1. 6R-tantalum diselenide, substitutional Pt on the Ta site (site 1 of 2), substitution level 1/8: optPBE-vdW (remark: doubtful: it includes the strain energy of another functional's geometry) substitutional energy 1.87 eV
2. hexagonal tungsten disilicide, substitutional Tl on the Si site, substitution level 1/18: DFT (PBEsol) substitutional energy 3.48 eV
3. orthorhombic Ba2SiO4 [Pnma], Lu substituting for Ba (7-fold site), 1 in 8: DFT (PBEsol) substitutional energy 1.84 eV
4. Cd3Hg3S5Se [P1], Ga substituting for Hg (site 1 of 3), 1 in 9: DFT (PBEsol) substitutional energy -0.72 eV